First-principles data

compound, system, method, remark, Si-Cl distance of the newly formed bond in the product [Å], Ge-H distance of the newly formed bond in the product [Å]
"Si0.5Ge0.5(100), with OH on each dimer's Si and H on its Ge, on alternate sides of the row", "etch step (*GeH)(*Si)2Si(OH) + HCl(g) → (*Si)2SiCl(OH) + *GeH2 (HCl breaking the Si-Ge dimer bond), at a site where one Si atom starts bonded to O at 1.66, Si at 2.35, Si at 2.37, Ge at 2.47 Å, 1.22 nm² cell", r2SCAN+rVV10, one random arrangement of the alloy, 2.08, 1.52